r2SCAN + T-matrix and Boltzmann transport run on zinc blende silicon carbide, carbon-site beryllium (Be_C), neutral defect with 2 unpaired electrons, concentration 1 × 10²⁰ cm⁻³ (remark: this method missed its lab check; leaves out scattering by the defect's spin or reorientation; may not be converged in the phonon mesh) finished: lattice thermal conductivity (T = 300 K, boundary mean free path Λ_b = 20 nm) = 26.7 W/mK, lattice thermal conductivity (T = 300 K, boundary mean free path Λ_b = 100 nm) = 51.6 W/mK, lattice thermal conductivity (T = 300 K, boundary mean free path Λ_b = 1000 nm) = 77.9 W/mK